Simulation summary

According to r2SCAN+SOC, Mg₁₄ZnGa (P-6m2) has a density of states within about 0.4 eV of the Fermi level of 0.340 states/eV per atom.
At the HSE06 level, Y₃RhSi₃ (P-1) shows a density of states within about 0.4 eV of the Fermi level of 0.447 states/eV per atom.
At the MS1 level, the point defect Ga(Cd) (next to 1 Se and 5 Te) in ordered CdSe₀.₅Te₀.₅ (P4/nmm) (25% Ga) shows a density of states within about 0.4 eV of the Fermi level of 0.168 states/eV per atom.
At the TM level, the point defect Sc(Cu)[0] in ScNi₄Cu (F-43m) (24-atom cell) shows a density of states within about 0.4 eV of the Fermi level of 0.843 states/eV per atom.
At the HSE06 level, ScZnGa5 (P4/mmm) shows a density of states within about 0.4 eV of the Fermi level of 0.295 states/eV per atom.
According to HSE06, Nb3Rh (P4/mmm) has a density of states within about 0.4 eV of the Fermi level of 0.648 states/eV per atom.
According to HSE06, Ni₂Zr₂Ge₃ (Cmcm) has a density of states within about 0.4 eV of the Fermi level of 0.311 states/eV per atom.
According to TM, the point defect Au(Pd)[0] (next to 3 Au, 4 Pd and 5 Pt) in Pt₃Pd₄Au (C2/m) (32-atom cell) has a density of states within about 0.4 eV of the Fermi level of 1.448 states/eV per atom.
At the PBEsol level, the neutral vanadium self-interstitial in VZn₃Ga₃ (R-3m) (28-atom cell) shows a density of states within about 0.4 eV of the Fermi level of 0.403 states/eV per atom.
At the r2SCAN+SOC level, the point defect As(Sb) (site 2 of 3) in Y₆Sb₅Se (C2/m) (1 in 15) shows a density of states within about 0.4 eV of the Fermi level of 0.214 states/eV per atom.
At the PBEsol level, Ni4In2Sn5Bi (P-42m) shows a density of states within about 0.4 eV of the Fermi level of 0.425 states/eV per atom, a shear modulus (Hill average) of 34.87 GPa, a Young's modulus (Hill average) of 92.81 GPa, a highest zone-centre vibration of the computed cell of 183.4 cm⁻¹, an energy of mixing from Ni2InSn3 and Ni2InBi3 in the P42/mcm structure of 19.58 meV/atom and a Poisson's ratio (Hill average) of 0.331.
At the PBEsol level, a neutral Pt vacancy in Mg4Rh2PtAu (R-3m) (32-atom cell) shows a density of states within about 0.4 eV of the Fermi level of 0.286 states/eV per atom.